First-principles data

At the r²SCAN+D3(BJ) level, ZrTe2 (Pa-3, cubic) shows a shear modulus (Hill average) of 25.12 GPa, a Young's modulus (Hill average) of 67.15 GPa, an energy relative to the octahedral (1T) structure of 297.2 meV/atom, a Poisson's ratio (Hill average) of 0.337, a longitudinal speed of sound in a polycrystal of 4.000 km/s and a transverse speed of sound in a polycrystal of 1.985 km/s. At the PBE+D3(BJ) level, a sheet of GaTe shows an ionization potential of 5.32 eV.